Simulation summary

DFT-PBEsol run on ZrO₂ (space group #29), -0.5% (001) biaxial strain finished: ε_s = 25 [expt.: unstrained ZrO2 (phase not stated): static permittivity 25 (approximate value)]
DFT-PBEsol run on NaSbO2 (space group P4mm), +2% biaxial strain in the (110) plane, other dimensions held (remark: doubtful) finished: ε_s = 21
DFT (LDA) run on CsCaH3 (space group Pm-3m), -1% biaxial strain in the (111) plane finished: ε_s = 10
DFT-PBEsol run on ZrGeO4 (space group I41/a) finished: ε_s = 19